Computed values

formula  system  functional  remark  C_Q(¹⁷O) [MHz]
amorphous InGaZnO4 quenched at 3 K/ps  O atom (bonded to 2 Ga and 1 Zn; 2.70 Å from the defect) at interstitial H (charge -1; as a hydroxyl; nearest metals Ga at 2.4 Å, In at 2.6 Å, Ga at 2.7 Å, Ga at 2.9 Å and Zn at 3.1 Å)  LAK on r²SCAN geometries  such values missed their lab check; a learned potential made the glass; metals trap two of the electrons, and in HSE06 such forms are almost never as stable as charge +1  -5.18